Formula; Space group; System; Method; Remark; Result
ordered AgAsS1.5Te1.5; #8; -; DFT-PBEsol; -; DOS within ~0.4 eV of EF 0.305 states/eV per atom
ordered Mg0.25Cd0.5Zn0.25Te; #82; -; DFT (LDA); -; incompressibility 47 GPa
ordered In0.5Ga0.5P; #156; Ga_In^{0} defect, relative to the pure elements, supercell of 36 atoms; PET-OMat-S (machine-learned potential); -; defect formation energy -0.45 eV
NbW2MoSe8; #25; P_Se defect (site 1 of 4), sublattice concentration 1/16; r2SCAN+D3(BJ); doubtful; DOS within ~0.4 eV of EF 0.354 states/eV per atom